Calculated properties

When Os2SrO6 (space group P-31m) is calculated with DFT (PBEsol) (remark: doubtful: the gap is so narrow that the bands may be crossed or inverted), the theoretical band gap is 0.05 eV.
When Ga5InSb6 (space group P2) is calculated with B3PW91, the theoretical widest gap near the Fermi level is 0.712 eV and the theoretical gap between filled and empty levels is 0.712 eV.
We ran optB88-vdW on a neutral vacancy on the calcium sublattice (V_Ca) in rubidium calcium trichloride (RbCaCl3) (space group R3c) (cell size N_atoms = 40) and found that its net spin moment of the cell is 1.994 μB and its largest spin moment on one atom is 0.236 μB.
When AlAuS2 (space group C2/c) is calculated with rev-vdW-DF2 (remark: doubtful: it includes the strain energy of another functional's geometry), the energy of formation is -0.82 eV/atom.
When BaPbCu4O4 (space group I-4m2) is calculated with RS-DDH, the theoretical band gap is 2.41 eV.
When neutral fluorine at an interstitial site (F_i) in TaHf4Se10 (space group P-3m1) (cell size N_atoms = 45) is calculated with rVV10, the density of states within about 0.4 eV of the Fermi level is 0.256 states/eV per atom.
We ran TM on a neutral vacancy on the hafnium sublattice (V_Hf) (site 2 of 5) in ordered Hf3In0.75Ga0.25 (space group P4/mmm) (cell size N_atoms = 32) and found that its density of states within about 0.4 eV of the Fermi level is 0.878 states/eV per atom.
When a freestanding sheet of NbPo2H (space group R3m) (2 monolayers) is calculated with rev-vdW-DF2, the cleavage energy is 0.39 J/m2.
We ran r2SCAN+D3(BJ) on VSrNaF6 (space group P312) and found that its largest spin moment on one atom is 1.648 μB.
When Sn4PtIrSr2 (space group Amm2) is calculated with BEEF-vdW, the density of states within about 0.4 eV of the Fermi level is 0.429 states/eV per atom.
When Hf2Te3 (space group R-3) is calculated with DFT (PBEsol), the energy of formation is -0.78 eV/atom.
When a neutral vacancy on the carbon sublattice (V_C) (site 3 of 4) in NbHf6C7 (space group R-3m) (cell size N_atoms = 42) is calculated with DFT (PBEsol), the density of states within about 0.4 eV of the Fermi level is 0.206 states/eV per atom.
When chromium on the molybdenum site (Cr_Mo) in Co4Ir2MoTa (space group Amm2) (1 out of 4) is calculated with DFT (r2SCAN) (remark: doubtful), the lattice constant a is 4.217 Å, the lattice constant b is 5.334 Å, the lattice constant c is 9.115 Å, the mean distance from the doped site to its 12 nearest neighbours is 2.624 Å and the change in volume per atom is -0.339 %.
We ran PET-OMat-S (machine-learned potential) on CuEuOSe (100) (space group P4/nmm) (d_slab = 5.9 Å) and found that its surface energy is 0.62 J/m2.
We ran hybrid DFT (HSE06) on palladium on the cobalt site (Pd_Co) in Co2ZrBSi (space group I4mm) (1 out of 10) and found that its density of states within about 0.4 eV of the Fermi level is 0.288 states/eV per atom.
When a neutral vacancy on the nickel sublattice (V_Ni) in Ga2Cu2NiPdZr2 (space group P-4m2) (32 atoms per supercell, pure elements as reference) is calculated with GAM (remark: doubtful: it includes the strain energy of another functional's geometry), the defect formation energy is 1.85 eV.